Task: estimate the r2SCAN+rVV10 result for SiHF3 in Cmc21.
Answer: total magnetic moment per atom 0.00 μB/atom

Q: What does r2SCAN+rVV10 give for Zn2In2S5 in R3m?
A: The total magnetic moment per atom is 0.00 μB/atom.

Task: estimate the DFT (PBE) result for Rb3Yb2H7 in I4/mmm.
Answer: total magnetic moment per atom 0.00 μB/atom

Task: estimate the r2SCAN+D4 result for LaTeBr in P4/nmm.
Answer: total magnetic moment per atom 0.00 μB/atom

Q: What does r2SCAN meta-GGA give for Li7Rh2Ga in Imma?
A: The total magnetic moment per atom is 0.00 μB/atom.

Task: estimate the r2SCAN meta-GGA result for Li3EuAg2 in P6/mmm.
Answer: total magnetic moment per atom 1.25 μB/atom

Task: estimate the r2SCAN meta-GGA result for Li6ZrWO8 in P2.
Answer: total magnetic moment per atom 0.00 μB/atom

Q: What does r2SCAN+U give for KCrCl2 in I4/mcm?
A: The total magnetic moment per atom is 0.00 μB/atom.

Q: What does r2SCAN+rVV10 give for Cs2Ba(CO3)2 in R-3m?
A: The total magnetic moment per atom is 0.00 μB/atom.

Task: estimate the r2SCAN meta-GGA result for CuGaS2 in Pmc21.
Answer: total magnetic moment per atom 0.00 μB/atom

Task: estimate the DFT (PBE) result for Ag2F9 in P2/m.
Answer: total magnetic moment per atom 0.00 μB/atom

Task: estimate the r2SCAN meta-GGA result for Nd3Pd3Bi4 in P-4m2 (remark: 4f moments left out).
Answer: total magnetic moment per atom 0.00 μB/atom

Task: estimate the HSE06 hybrid DFT result for LiBaSF in P4/nmm.
Answer: total magnetic moment per atom 0.00 μB/atom

Task: estimate the r2SCAN meta-GGA result for KClO4 in P21/m.
Answer: total magnetic moment per atom 0.00 μB/atom

Task: estimate the r2SCAN meta-GGA result for RhPdGa in Pnma.
Answer: total magnetic moment per atom 0.00 μB/atom

Task: estimate the r2SCAN+U result for Na2NiF6 in P321.
Answer: total magnetic moment per atom 0.00 μB/atom

Q: What does r2SCAN+U give for Sr2NiCoO6 in I4/mmm?
A: The total magnetic moment per atom is 0.31 μB/atom.

Q: What does r2SCAN meta-GGA give for MgPdCuIn in F-43m?
A: The total magnetic moment per atom is 0.00 μB/atom.

Q: What does HSE06 hybrid DFT give for Li7N2Cl in R-3m?
A: The total magnetic moment per atom is 0.00 μB/atom.

Task: estimate the r2SCAN meta-GGA result for Rb3La2Ir2O12 in P-4m2.
Answer: total magnetic moment per atom 0.00 μB/atom

Task: estimate the r2SCAN+rVV10 result for VReO6 in Pc.
Answer: total magnetic moment per atom 0.00 μB/atom

Q: What does r2SCAN meta-GGA give for SmRhBi in P-62m (remark: 4f moments left out)?
A: The total magnetic moment per atom is 0.00 μB/atom.

Task: estimate the DFT (PBE) result for Ce2Mg14Hg3 in R-3m.
Answer: total magnetic moment per atom 0.00 μB/atom

Task: estimate the r2SCAN+rVV10 result for PbI2 in P21/c.
Answer: total magnetic moment per atom 0.00 μB/atom

Q: What does r2SCAN+U give for Ce2Mo3O10 in I4/mmm?
A: The total magnetic moment per atom is 0.00 μB/atom.

Q: What does r2SCAN+U+rVV10 give for Li13Cr5O18 in C2?
A: The total magnetic moment per atom is 0.00 μB/atom.

Task: estimate the r2SCAN meta-GGA result for Sr2CuNiO4 in P42/mcm.
Answer: total magnetic moment per atom 0.00 μB/atom

Q: What does r2SCAN+rVV10 give for Pb2HgO2Cl2 in C2/m?
A: The total magnetic moment per atom is 0.00 μB/atom.

Q: What does r2SCAN meta-GGA give for Bi2ThO3F4 in P63/mmc?
A: The total magnetic moment per atom is 0.00 μB/atom.

Q: What does r2SCAN+U+rVV10 give for AgMnRuBr6 in P312?
A: The total magnetic moment per atom is 0.00 μB/atom.

Task: estimate the r2SCAN meta-GGA result for LiSn in Fd-3m.
Answer: total magnetic moment per atom 0.00 μB/atom

Task: estimate the r2SCAN meta-GGA result for ScPd2Tl in Fm-3m.
Answer: total magnetic moment per atom 0.00 μB/atom